Simulation summary

When the band of the Si-O stretch of OH bonded to Si (mixed with the bend of OH bonded to Si; motion of the slab's own bonds; the lower in wavenumber of 2 such; 2 modes per cell) at the reacting site before the step B-O-H* + Hf(NMe2)4 → B-O-Hf(NMe2)3* + HNMe2 (earlier: BCl3 binds at O-H and loses Cl as HCl, then H2O replaces the grafted group's Cl with OH, releasing HCl (twice)) on SiO2(101) (α-cristobalite, 4.9 single silanols/nm²) (1.6 nm² supercell) is calculated with r2SCAN+rVV10 (remark: such values missed their lab check in r2SCAN+rVV10), the harmonic wave number of the lowest-energy mode in the band is 940 1/cm and the ω_harm (highest mode of the band) is 949 1/cm.
When the band of the antisymmetric C-H stretch of CH3 bonded to C (2 modes per cell) at the reacting site after the step Ru(EtCp)2 → C14H17Ru* + H* (Ru(EtCp)2 dissociates at a C-H bond of an ethyl's CH3) on Ir(111)-(2×2)-O (fcc hollow, 1/4 ML) (1.0 nm² supercell) is calculated with r2SCAN+rVV10 (remark: such values missed their lab check in r2SCAN+rVV10; the product may have lower forms), the harmonic wave number of the lowest-energy mode in the band is 3081 1/cm and the ω_harm (highest mode of the band) is 3102 1/cm.
We ran r2SCAN+rVV10 on the band of the antisymmetric C-H stretch of CH3 bonded to C (4 modes per cell) at the reacting site after the step Ru(dmbd)(CO)3 → Ru(dmbd)(CO)2* + CO* (dmbd = 2,3-dimethylbutadiene) on adsorbate-free Al(111) (1.1 nm² supercell) (remark: such values missed their lab check in r2SCAN+rVV10; the product may have lower forms) and found that its harmonic wave number of the lowest-energy mode in the band is 3057 1/cm and its ω_harm (highest mode of the band) is 3116 1/cm.
When the band of the bend of GeH bonded to three Ge (2 modes per cell) at the reacting site after the step PH3(g) → PH2* + H* (at the two atoms of one dimer (bare Ge and bare Ge)) on clean (2 × 1) Ge(001) surface (2.6 nm² supercell) is calculated with r2SCAN+rVV10 (remark: the product may have lower forms), the harmonic wave number of the lowest-energy mode in the band is 544 1/cm and the ω_harm (highest mode of the band) is 571 1/cm.